Simulation summary

With r2SCAN, we obtain for an O atom (bonded to 3 In and 1 Zn; 3.67 Å from the defect) at an O vacancy with one H 4.2 Å away (charge -1; as H on metal; the missing O was bonded to 1 In and 2 Ga; the metals nearest to the vacant site are Zn at 1.7 Å, In at 1.8 Å, In at 2.3 Å, In at 2.4 Å and Ga at 3.5 Å) in a-In–Ga–Zn–O with cation ratio In:Ga:Zn = 4:1:1 (remark: not checked against measurements; a learned potential made the glass; metals trap two of the electrons, and in HSE06 such forms are almost never as stable as charge +1; without the cell's charged background, about 0.2 eV higher per unit of positive charge; with the core hole its sign may differ) an initial-state ΔBE(O 1s) vs. the O mean in the defect-free film of 0.53 eV and an initial-state O 1s core-level binding energy shift relative to the same atom in the defect-free structure of -0.14 eV.
With r2SCAN, we obtain for an O atom (of a hydroxyl; neighbours Ga at 1.93 Å (which has 5 O), In at 2.23 Å (6 O); H at 0.987 Å; 0.99 Å from the defect) at interstitial H (charge +1; as a hydroxyl; nearest metals Ga at 2.4 Å, In at 2.6 Å, Ga at 2.7 Å, Ga at 3.1 Å and Ga at 3.2 Å) in amorphous In-Ga-Zn oxide (In:Ga:Zn = 3:2:1) (remark: not checked against measurements; a learned potential made the glass; includes a lasting rearrangement of the glass; without the cell's charged background, about 0.2 eV higher per unit of positive charge; with the core hole its sign may differ) an initial-state ΔBE(O 1s) vs. the O mean in the defect-free film of 0.67 eV and an initial-state O 1s core-level binding energy shift relative to the same atom in the defect-free structure of 0.94 eV.
Calculations on an O atom (bonded to 4 Zn; 2.83 Å from the defect) at an O vacancy (charge +2; the missing O was bonded to 4 Zn; nearest metals Zn at 2.1 Å, Zn at 2.4 Å, Zn at 2.5 Å, Zn at 2.5 Å and Zn at 3.0 Å) in amorphous gallium zinc oxide with an atomic Ga:Zn ratio of 1:5 with r2SCAN (remark: not checked against measurements; a learned potential made the glass; without the cell's charged background, about 0.2 eV higher per unit of positive charge; with the core hole its sign may differ) yield an initial-state ΔBE(O 1s) vs. the O mean in the defect-free film of 0.51 eV and an initial-state O 1s core-level binding energy shift relative to the same atom in the defect-free structure of 0.15 eV.
With r2SCAN, we obtain for an O atom (bonded to 1 In and 2 Zn; to 2 In and 2 Zn without the defect; 3.48 Å from the defect) at an O vacancy (charge 0; the missing O was bonded to 3 In and 1 Zn; nearest metals In at 1.6 Å, Zn at 1.8 Å, In at 2.0 Å, In at 2.9 Å and In at 3.7 Å) in amorphous indium zinc oxide with an atomic In:Zn ratio of 2:1 (remark: not checked against measurements; a learned potential made the glass; includes a lasting rearrangement of the glass; with the core hole its sign may differ) an initial-state ΔBE(O 1s) vs. the O mean in the defect-free film of -0.55 eV and an initial-state O 1s core-level binding energy shift relative to the same atom in the defect-free structure of -0.28 eV.
Calculations on an O atom (bonded to 4 In; 2.43 Å from the defect) at an O vacancy (charge +2; the missing O was bonded to 4 In; nearest metals In at 2.0 Å, In at 2.5 Å, In at 2.9 Å, In at 3.0 Å and Zn at 3.2 Å) in amorphous indium zinc oxide with an atomic In:Zn ratio of 5:1 with r2SCAN (remark: not checked against measurements; a learned potential made the glass; includes a lasting rearrangement of the glass; without the cell's charged background, about 0.2 eV higher per unit of positive charge; with the core hole its sign may differ) yield an initial-state ΔBE(O 1s) vs. the O mean in the defect-free film of -0.16 eV and an initial-state O 1s core-level binding energy shift relative to the same atom in the defect-free structure of -0.04 eV.
Calculations on an O atom (bonded to 1 Ga and 2 Zn; 3.19 Å from the defect) at interstitial H (charge +1; as a hydroxyl; nearest metals Ga at 2.2 Å, Ga at 2.4 Å, Zn at 2.5 Å, Zn at 2.7 Å and Zn at 2.9 Å) in amorphous gallium zinc oxide with an atomic Ga:Zn ratio of 1:2 with r2SCAN (remark: not checked against measurements; a learned potential made the glass; without the cell's charged background, about 0.2 eV higher per unit of positive charge; with the core hole its sign may differ) yield an initial-state ΔBE(O 1s) vs. the O mean in the defect-free film of 0.27 eV and an initial-state O 1s core-level binding energy shift relative to the same atom in the defect-free structure of 0.07 eV.
With r2SCAN, we obtain for an O atom (bonded to 1 In and 2 Ga; 3.83 Å from the defect) at interstitial H (charge +1; as a hydroxyl; nearest metals Ga at 2.4 Å, Ga at 2.6 Å, Ga at 2.9 Å, Ga at 2.9 Å and In at 3.1 Å) in amorphous In-Ga oxide (In:Ga = 1:5) (remark: not checked against measurements; a learned potential made the glass; includes a lasting rearrangement of the glass; without the cell's charged background, about 0.2 eV higher per unit of positive charge; with the core hole its sign may differ) an initial-state ΔBE(O 1s) vs. the O mean in the defect-free film of -0.17 eV and an initial-state O 1s core-level binding energy shift relative to the same atom in the defect-free structure of -0.01 eV.
Calculations on an O atom (neighbours Zn at 1.92 Å (which has 4 O), Ga at 2.07 Å (5 O), Zn at 2.24 Å (5 O), In at 2.30 Å (5 O), In at 2.34 Å (5 O); 2.88 Å from the defect) at an O vacancy (charge +2; the missing O was bonded to 3 In and 1 Zn; nearest metals In at 2.3 Å, In at 2.3 Å, In at 2.4 Å, Zn at 2.8 Å and Zn at 3.3 Å) in a-In–Ga–Zn–O with cation ratio In:Ga:Zn = 2:1:3 with r2SCAN (remark: not checked against measurements; a learned potential made the glass; without the cell's charged background, about 0.2 eV higher per unit of positive charge; with the core hole its sign may differ) yield an initial-state ΔBE(O 1s) vs. the O mean in the defect-free film of 0.50 eV and an initial-state O 1s core-level binding energy shift relative to the same atom in the defect-free structure of 0.37 eV.
Calculations on an O atom (neighbours Zn at 1.93 Å (which has 4 O), Zn at 1.95 Å (4 O), Zn at 2.17 Å (4 O), In at 2.20 Å (5 O); 2.61 Å from the defect) at an O vacancy (charge +2; the missing O was bonded to 1 In and 3 Zn; nearest metals In at 1.9 Å, Zn at 2.2 Å, Zn at 2.6 Å, Zn at 3.0 Å and Zn at 3.3 Å) in amorphous indium zinc oxide with an atomic In:Zn ratio of 1:1 with r2SCAN (remark: not checked against measurements; a learned potential made the glass; includes a lasting rearrangement of the glass; without the cell's charged background, about 0.2 eV higher per unit of positive charge; with the core hole its sign may differ) yield an initial-state ΔBE(O 1s) vs. the O mean in the defect-free film of 0.17 eV and an initial-state O 1s core-level binding energy shift relative to the same atom in the defect-free structure of 0.67 eV.
With r2SCAN, we obtain for an O atom (bonded to 3 Ga; 3.39 Å from the defect) at an O vacancy with one H 2.4 Å away (charge -1; as H on metal; the missing O was bonded to 4 Ga; the metals nearest to the vacant site are Ga at 1.2 Å, Ga at 1.5 Å, Ga at 3.2 Å, Ga at 3.4 Å and Ga at 3.4 Å) in amorphous Ga2O3 (remark: not checked against measurements; a learned potential made the glass; metals trap two of the electrons; without the cell's charged background, about 0.2 eV higher per unit of positive charge; with the core hole its sign may differ) an initial-state ΔBE(O 1s) vs. the O mean in the defect-free film of 0.26 eV and an initial-state O 1s core-level binding energy shift relative to the same atom in the defect-free structure of -0.04 eV.
With r2SCAN, we obtain for an O atom (bonded to 1 In, 2 Ga and 1 Zn; 3.20 Å from the defect) at interstitial H (charge +1; as a hydroxyl; nearest metals Zn at 2.2 Å, Zn at 2.6 Å, Ga at 2.7 Å, Ga at 2.8 Å and In at 2.9 Å) in a-In–Ga–Zn–O with cation ratio In:Ga:Zn = 1:2:1 (remark: not checked against measurements; a learned potential made the glass; without the cell's charged background, about 0.2 eV higher per unit of positive charge; with the core hole its sign may differ) an initial-state ΔBE(O 1s) vs. the O mean in the defect-free film of 0.59 eV and an initial-state O 1s core-level binding energy shift relative to the same atom in the defect-free structure of 0.07 eV.
With r2SCAN, we obtain for an O atom (neighbours Ga at 1.80 Å (which has 4 O), Ga at 1.89 Å (3 O), Zn at 1.93 Å (4 O); 2.68 Å from the defect) at interstitial H (charge -1; as H on metal; nearest metals Ga at 1.6 Å, Ga at 3.3 Å, Ga at 3.4 Å, Ga at 3.5 Å and Ga at 3.5 Å) in amorphous Ga-Zn oxide (Ga:Zn = 2:1) (remark: not checked against measurements; a learned potential made the glass; usually not the lowest form at this charge; without the cell's charged background, about 0.2 eV higher per unit of positive charge; with the core hole its sign may differ) an initial-state ΔBE(O 1s) vs. the O mean in the defect-free film of 0.03 eV and an initial-state O 1s core-level binding energy shift relative to the same atom in the defect-free structure of -0.67 eV.
With r2SCAN, we obtain for an O atom (bonded to 2 In and 2 Ga; to 1 In and 2 Ga without the defect; 3.94 Å from the defect) at an O vacancy (charge +2; the missing O was bonded to 1 In and 2 Ga; nearest metals In at 2.2 Å, Ga at 2.4 Å, Ga at 2.8 Å, In at 2.9 Å and In at 3.4 Å) in amorphous In-Ga oxide (In:Ga = 1:1) (remark: not checked against measurements; a learned potential made the glass; includes a lasting rearrangement of the glass; without the cell's charged background, about 0.2 eV higher per unit of positive charge; with the core hole its sign may differ) an initial-state ΔBE(O 1s) vs. the O mean in the defect-free film of -0.07 eV and an initial-state O 1s core-level binding energy shift relative to the same atom in the defect-free structure of -0.12 eV.
With r2SCAN, we obtain for an O atom (bonded to 2 Ga and 1 Zn; 3.18 Å from the defect) at an O vacancy holding one H (charge +1; as H on metal; the missing O was bonded to 3 Ga; nearest metals Ga at 1.6 Å, Ga at 1.9 Å, Ga at 3.0 Å, Ga at 3.2 Å and Ga at 3.6 Å) in amorphous gallium zinc oxide with an atomic Ga:Zn ratio of 5:1 (remark: not checked against measurements; a learned potential made the glass; includes a lasting rearrangement of the glass; without the cell's charged background, about 0.2 eV higher per unit of positive charge; with the core hole its sign may differ) an initial-state ΔBE(O 1s) vs. the O mean in the defect-free film of -0.08 eV and an initial-state O 1s core-level binding energy shift relative to the same atom in the defect-free structure of 0.22 eV.
Calculations on an O atom (bonded to 2 In and 3 Zn; 3.83 Å from the defect) at interstitial H (charge -1; as a hydroxyl; nearest metals Zn at 2.3 Å, Zn at 2.3 Å, Zn at 2.6 Å, In at 2.6 Å and In at 2.6 Å) in amorphous indium zinc oxide with an atomic In:Zn ratio of 1:5 with r2SCAN (remark: not checked against measurements; a learned potential made the glass; metals trap two of the electrons, and in HSE06 such forms are almost never as stable as charge +1; without the cell's charged background, about 0.2 eV higher per unit of positive charge; with the core hole its sign may differ) yield an initial-state ΔBE(O 1s) vs. the O mean in the defect-free film of 0.37 eV and an initial-state O 1s core-level binding energy shift relative to the same atom in the defect-free structure of 0.05 eV.
Calculations on an O atom (bonded to 2 Ga and 1 Zn; 3.83 Å from the defect) at an O vacancy with one H 3.9 Å away (charge -1; as H on metal; the missing O was bonded to 1 Ga and 3 Zn; the metals nearest to the vacant site are Ga at 1.6 Å, Zn at 1.6 Å, Ga at 2.0 Å, Ga at 3.2 Å and Ga at 3.3 Å) in amorphous In-Ga-Zn oxide (In:Ga:Zn = 1:3:2) with r2SCAN (remark: not checked against measurements; a learned potential made the glass; it may ionize in a larger cell; metals trap two of the electrons, and in HSE06 such forms are almost never as stable as charge +1; without the cell's charged background, about 0.2 eV higher per unit of positive charge; with the core hole its sign may differ) yield an initial-state ΔBE(O 1s) vs. the O mean in the defect-free film of -0.32 eV and an initial-state O 1s core-level binding energy shift relative to the same atom in the defect-free structure of -0.11 eV.